Computed values

## a-SiO₂ with an OH site density of 4.1 sites/nm², reaction C5H10F3OSi* + H* → C5H11F3OSi at a full inhibitor layer of (dimethylamino)dimethyl(3,3,3-trifluoropropyl)silane (bound by SiMe2(C2H4CF3)(NMe2) + H* → SiC5H10F3* + C2H7N; 2.1 per nm²), 1.45 nm² periodic slab model
transition-state theory on rev-vdW-DF2//r2SCAN+rVV10 results
remark: r2SCAN+rVV10 missed its lab check on layers' densities and losses; one patch of a glass that a learned potential made; the reference surface relaxed to a lower form; the slab has a lower form
Arrhenius activation energy of the gaseous product's desorption step, 250 °C: 0.68 eV
common logarithm of k_des in s⁻¹ for the volatile product at 250 °C: 11.3